intermetallic Ca8Pd2Sn (C2/m, monoclinic); DFT-r2SCAN; Ca-3d N(E_F) per eV per Ca atom 0.40; Pd-4d N(E_F) per eV per Pd atom 0.058; Sn-5s N(E_F) per eV per Sn atom 0.015; Sn-5p N(E_F) per eV per Sn atom 0.29
LaRh2SnAs (P4/nmm); DFT-r2SCAN; La-5d N(E_F) per eV per La atom 0.52; La-4f N(E_F) per eV per La atom 0.063; Rh-4d N(E_F) per eV per Rh atom 0.38; Sn-5s N(E_F) per eV per Sn atom 0.023; Sn-5p N(E_F) per eV per Sn atom 0.34; As-4s N(E_F) per eV per As atom 0.036
rubidium gold hydride Rb7Au4H (C2/m, monoclinic); DFT-r2SCAN; Au-5d N(E_F) per eV per Au atom 0.012; H-1s N(E_F) per eV per H atom 0.053
intermetallic ScNiRu2Ga4 (R-3m, rhombohedral); DFT-r2SCAN; Sc-3d N(E_F) per eV per Sc atom 0.59; Ni-3d N(E_F) per eV per Ni atom 0.19; Ru-4d N(E_F) per eV per Ru atom 0.45; Ga-4s N(E_F) per eV per Ga atom 0.031; Ga-4p N(E_F) per eV per Ga atom 0.14
hafnium titanium tin carbide HfTiSnC (P63mc, hexagonal); DFT-r2SCAN; Hf-5d N(E_F) per eV per Hf atom 0.47; Ti-3d N(E_F) per eV per Ti atom 0.78; Sn-5s N(E_F) per eV per Sn atom 0.022; Sn-5p N(E_F) per eV per Sn atom 0.21; C-2p N(E_F) per eV per C atom 0.056
NiTh6Cl15 (Im-3m); r2SCAN+rVV10; Ni-3d N(E_F) per eV per Ni atom 0.67; Th-6d N(E_F) per eV per Th atom 0.48; Th-5f N(E_F) per eV per Th atom 0.086; Cl-3p N(E_F) per eV per Cl atom 0.018
Ba5SrZn6 (Cmmm); DFT-r2SCAN; Ba-5d N(E_F) per eV per Ba atom 0.88; Sr-4d N(E_F) per eV per Sr atom 0.71; Zn-3d N(E_F) per eV per Zn atom 0.005
yttrium scandium platinum silicide YScPt4Si2 (Amm2, orthorhombic); DFT-r2SCAN; Y-4d N(E_F) per eV per Y atom 0.27; Sc-3d N(E_F) per eV per Sc atom 0.37; Pt-5d N(E_F) per eV per Pt atom 0.13; Si-3p N(E_F) per eV per Si atom 0.29
intermetallic Ag3InSn2 (Cmcm, orthorhombic); DFT-r2SCAN; Ag-4d N(E_F) per eV per Ag atom 0.044; In-5s N(E_F) per eV per In atom 0.10; In-5p N(E_F) per eV per In atom 0.30; Sn-5s N(E_F) per eV per Sn atom 0.070; Sn-5p N(E_F) per eV per Sn atom 0.36
intermetallic YAgZn4 (F-43m, cubic); DFT-r2SCAN; Y-4d N(E_F) per eV per Y atom 1.26; Ag-4d N(E_F) per eV per Ag atom 0.11; Zn-3d N(E_F) per eV per Zn atom 0.012
intermetallic YHf3Ir2 (Pmc21, orthorhombic); DFT-r2SCAN; Y-4d N(E_F) per eV per Y atom 0.77; Hf-5d N(E_F) per eV per Hf atom 0.83; Ir-5d N(E_F) per eV per Ir atom 0.23
Ag5Cl8 (C2/m); r2SCAN+rVV10; Ag-4d N(E_F) per eV per Ag atom 0.47; Cl-3p N(E_F) per eV per Cl atom 0.40
strontium silicide Sr5Si6 (Cmmm, orthorhombic); DFT-r2SCAN; Sr-4d N(E_F) per eV per Sr atom 0.58; Si-3p N(E_F) per eV per Si atom 0.28
intermetallic NbPt9In2 (P4/mmm, tetragonal); DFT-r2SCAN; Nb-4d N(E_F) per eV per Nb atom 0.13; Pt-5d N(E_F) per eV per Pt atom 0.45; In-5s N(E_F) per eV per In atom 0.029; In-5p N(E_F) per eV per In atom 0.074
intermetallic Hf2Co7 (Fmmm, orthorhombic); DFT-r2SCAN; Hf-5d N(E_F) per eV per Hf atom 0.50; Co-3d N(E_F) per eV per Co atom 0.94
intermetallic Y2NiAuAl4 (Amm2, orthorhombic); DFT-r2SCAN; Y-4d N(E_F) per eV per Y atom 0.37; Ni-3d N(E_F) per eV per Ni atom 0.18; Au-5d N(E_F) per eV per Au atom 0.044; Al-3p N(E_F) per eV per Al atom 0.15
Cu6MgS6 (R-3m); DFT-r2SCAN; Cu-3d N(E_F) per eV per Cu atom 0.38; S-3p N(E_F) per eV per S atom 0.40
intermetallic La2MgAl (P4/mmm, tetragonal); DFT-r2SCAN; La-5d N(E_F) per eV per La atom 1.21; La-4f N(E_F) per eV per La atom 0.12; Al-3p N(E_F) per eV per Al atom 0.36
Co7Ni (Fm-3m); DFT-r2SCAN; Co-3d N(E_F) per eV per Co atom 0.70; Ni-3d N(E_F) per eV per Ni atom 0.56
zirconium niobium copper silicide ZrNbCu2Si4 (P4mm, tetragonal); DFT-r2SCAN; Zr-4d N(E_F) per eV per Zr atom 0.38; Nb-4d N(E_F) per eV per Nb atom 0.39; Cu-3d N(E_F) per eV per Cu atom 0.045; Si-3p N(E_F) per eV per Si atom 0.11
LaFeSn (P4/nmm); DFT-r2SCAN; La-5d N(E_F) per eV per La atom 0.76; La-4f N(E_F) per eV per La atom 0.062; Fe-3d N(E_F) per eV per Fe atom 0.42; Sn-5s N(E_F) per eV per Sn atom 0.006; Sn-5p N(E_F) per eV per Sn atom 0.19
Au3Ga (Cmcm); DFT-r2SCAN; Au-5d N(E_F) per eV per Au atom 0.071; Ga-4s N(E_F) per eV per Ga atom 0.13; Ga-4p N(E_F) per eV per Ga atom 0.25
L11 PdPt (R-3m); DFT-r2SCAN; Pd-4d N(E_F) per eV per Pd atom 1.76; Pt-5d N(E_F) per eV per Pt atom 1.72
Au3In2 (P-3m1); DFT-r2SCAN; Au-5d N(E_F) per eV per Au atom 0.070; In-5s N(E_F) per eV per In atom 0.10; In-5p N(E_F) per eV per In atom 0.30